With r2SCAN, we obtain for hexagonal holmium(III) oxide (remark: not the ground state) a maximum local spin moment of 3.894 Bohr magnetons.
With r2SCAN+D3(BJ), we obtain for triclinic YPSe4 [P-1] a formation enthalpy of -1.00 eV per atom.
Calculations on monoclinic Zr4Ta2Si3C2 [C2] with LDA (remark: doubtful: it includes the strain energy of another functional's geometry) yield an E_mix (ref. Zr4Ta2C5 and Zr4Ta2Si5, both C2/m) of 198.2 meV/atom.
With PET-MAD-S 1.6+D3(BJ) (machine-learned potential), we obtain for orthorhombic SnGeS2Se2 [P222] (remark: doubtful: it relaxed to a cell whose proportions differ from the given one's by over 8%) a highest zone-center phonon frequency of the computed cell of 417.6 cm⁻¹ and an E_mix (ref. SnSSe and GeSSe, both Pccm) of 4.069 meV/atom.
Calculations on Sb substituting for Mo in hexagonal TiMoAlN [P63mc] (1 out of 8) with mBEEF (remark: doubtful: it includes the strain energy of another functional's geometry) yield a substitution energy E_sub of 3.53 eV.
Calculations on Se substituting for P in BaPd2PSb [Fmmm] (1 in 6) with r2SCAN-L (remark: doubtful: it includes the strain energy of another functional's geometry) yield a substitution energy E_sub of -0.48 eV.
With HISS+SOC, we obtain for a (11-20)-oriented surface of trigonal Ga3AlPAs3 [P3m1] (7.9 Å thick layer) a calculated electronic band gap of 2.34 eV.
Calculations on A15 Ti3Ir with r2SCAN+SOC yield a density of states within about 0.4 eV of the Fermi energy of 1.221 states/eV per atom.